Calculated properties

| compound | theory | remark | decimal logarithm of the compensation charge density in cm⁻³ |
|---|---|---|---|
| WS2, doped with 10^20.6 cm⁻³ Ta, grown at 900 °C with anion share 0.6 | VASP (PBEsol with hybrid band edges) | an upper limit | 12 |
| BP doped to 10^16.7 cm⁻³ with silicon, grown at 825 °C in 10^0 bar of hydrogen with the anion chemical potential a fraction 0 of the way from the anion-poor to the anion-rich limit, and subsequently annealed at 600 °C | Our DFT code (r2SCAN) | an upper limit | 12 |
| 650 °C-grown Si with 10^20.1/cm³ Ga doping | Our DFT code (r2SCAN) | an upper limit | 12 |
| AlSb, doped with 10^18.5 cm⁻³ Zn, grown at 525 °C with anion share 0.5 and 10^−2.5 bar of hydrogen | Our DFT code (r2SCAN) | an upper limit | 12 |
| GaP doped to 10^17.45 cm⁻³ with zinc, grown at 550 °C in 10^−1 bar of hydrogen with the anion chemical potential a fraction 0.8 of the way from the anion-poor to the anion-rich limit, and subsequently annealed at 550 °C | VASP (PBEsol) | an upper limit | 12 |
| SnO, doped with 10^18.7 cm⁻³ Li, grown at 520 °C with anion share 1 | VASP (PBEsol) | an upper limit | 12 |
| MoSe2, doped with 10^20.67 cm⁻³ Nb, grown at 1100 °C with anion share 1 | VASP (PBEsol with hybrid band edges) | an upper limit | 12 |
| sodium-doped SnS with a dopant concentration of 10^18.6 cm⁻³, grown at 400 °C and anion share 1 | VASP (PBEsol with hybrid band edges) | an upper limit | 12 |